First-principles data

[M06-SX] zinc-blende gallium(III) antimonide, (001) plane strained biaxially by -2%: V/N = 27.9 Å³ per atom
[AM05] CuGeSn (F-43m): V/N = 19.3 Å³ per atom